near-interfacial Si DB (three back bonds to C) with added O in a stack of SiO2 on {0001}-oriented 4H-SiC, 0.8 Å from the SiO2/4H-SiC(0001) Si-face interface (interface 1), on the 4H-SiC side by r2SCAN (remark: one site in one model; the site was built around H, so may be tight; a lower structure may be missing; the passivant also bonds to other atoms; not checked against measurements) => E_bind of O (isolated-atom reference, positive = stable against loss of the atom), same charge -1 with and without the atom 7.40 eV, Eb vs. free O atom (EF = Ev + Eg/2 in 4H-SiC, > 0 if bound) 6.03 eV, oxygen binding energy referenced to the isolated atom in the n-type limit (Fermi energy at the CBM of 4H-SiC, positive if favorable) 7.33 eV
N vacancy with added O near the interface of SiO2 on the polar faces of GaN, at a depth of 1.3 Å in GaN, measured from interface 1 between its Ga face (0001) and SiO2 by r2SCAN (remark: one site in one model; the defect moves or rebonds away from this site; not checked against measurements) => E_bind of O (isolated-atom reference, positive = stable against loss of the atom), same charge +1 with and without the atom 7.22 eV
Si(001)/Si4O5N2 system, Si dangling bond (backed by three Si, a model of the Pb1 centre) with added O near the interface, 1.1 Å on the silicon side of interface no. 2 by HSE06 (remark: one site in one model; the site was built around H, so may be tight; a lower structure may be missing; the passivant also bonds to other atoms; a nearby site is lower; a lower state of another sort isn't counted; includes a wider rearrangement of the stack; not checked against measurements) => E_bind of O (isolated-atom reference, positive = stable against loss of the atom), same charge +1 with and without the atom 4.69 eV, E_bind of O (isolated-atom reference, positive = stable against loss of the atom), same charge 0 with and without the atom 4.64 eV, binding energy relative to an isolated O atom with the Fermi level at the Si valence band maximum (positive = bound) 4.69 eV
a Si dangling bond (backed by one Ge, one O and one Si) with added O near the interface of HfO2/SiO2 on Si0.75Ge0.25(001) strained to Si, 0.6 Å into the Si0.75Ge0.25 from interface 1, the upper (001) face of Si0.75Ge0.25 against SiO2 by HSE06 (remark: one site in one model; the site was built around H, so may be tight; a lower structure may be missing; not checked against measurements) => E_bind of O (isolated-atom reference, positive = stable against loss of the atom), same charge 0 with and without the atom 5.30 eV